Crystal  Symmetry  Case  Theory  Result
As$_4$Zr$_7$  P-1, no. 2  -  HSE06  density of states within about 0.4 eV of the Fermi energy 0.504 states/eV per atom
L12 LaSn3  Pm-3m  -  PBEsol  density of states within about 0.4 eV of the Fermi energy 0.561 states/eV per atom
Pt$_2$Se$_4$Te$_2$V  C2/m, no. 12  I substituting for Te, 1/6 substitution  rVV10  density of states within about 0.4 eV of the Fermi energy 0.550 states/eV per atom; spin polarization around the Fermi energy 50.50 %; net μ$_{spin}$ per cell 5.143 Bohr magnetons; largest local magnetic moment (spin contribution) 1.706 Bohr magnetons
Al$_3$FeLa$_3$Si$_2$  P31m, no. 157  As substituting for Si, 1/6 substitution  HISS  density of states within about 0.4 eV of the Fermi energy 0.255 states/eV per atom